DFT results

Formula & Space group & Case & Functional & Remark & Result \\
\hline
ordered AlSb₀.₅P₀.₅ & I-42d & - & Boltzmann equation in r2SCAN+rVV10 & - & coherence fraction κ_C/(κ_P + κ_C) at 300 K from r2SCAN BTE calculations 0.47 %; κ_L,max/κ_L,min at 300 K (r2SCAN, BTE) 1.08; lattice thermal conductivity along the least conductive direction at 300 K (BTE, r2SCAN) 30.18 W m⁻¹ K⁻¹; r2SCAN BTE mode-averaged phonon linewidth normalized by frequency at 300 K 0.41 %; mean phonon thermal conductivity κ_ph at 300 K calculated using r2SCAN with van der Waals corrections 31.8 W m⁻¹ K⁻¹ \\
manganese palladium oxide (MnPdO₄) & Cmmm & - & HSE & - & theoretical smallest direct band-gap energy E_g,dir 1.16 eV \\
calcium tantalum molybdenum oxide (Ca₂TaMoO₆) & P2₁/c & temperature: 300, grain: 20 & Boltzmann equation in r2SCAN+U & without scattering by spins & average lattice thermal conductivity at 300 K from the Boltzmann transport equation with r2SCAN+U 6.22 W m⁻¹ K⁻¹; κ_lat along the lowest-conductivity axis (T = 300 K, BTE, r²SCAN+U) 5.93 W m⁻¹ K⁻¹; lattice thermal conductivity anisotropy κ_max/κ_min at 300 K (r2SCAN+U, BTE) 1.11; average κ_lat (r2SCAN+U, 300 K, grain size 20 nm) 2.85 W m⁻¹ K⁻¹ \\
Cu2 S3 Si1 Te1 Zn1 & P1 & - & r²SCAN & - & optical dielectric constant 7.79; wavenumber of the lowest optical phonon at the Γ point 69 cm^-1; highest optical phonon frequency for q → 0 including the nonanalytic term 499 cm^-1; average polar-mode frequency ⟨ω⟩ 231 cm^-1 \\